Calculated properties

Q: What does r2SCAN give for a (100) slab of cubic Cu1 O8 Sc5 in F-43m, No. 216?
A: The surface energy per unit area is 0.77 J m⁻².

Task: estimate the r²SCAN+rVV10 result for the (010) surface of TaNi5TeSe in Cmmm (no spin).
Answer: surface energy per unit area 0.27 J m⁻²

Q: What does r²SCAN+rVV10 give for a (021) slab of orthorhombic Rh3 Sb1 Te2 in Cmcm, No. 63 (remark: perhaps lowered by a distortion)?
A: The surface energy per unit area is 0.80 J m⁻².

Q: What does r2SCAN give for a (201) slab of orthorhombic Fe2 Gd1 O6 Y1 in Pmc2_1, No. 26?
A: The surface energy per unit area is 1.47 J m⁻².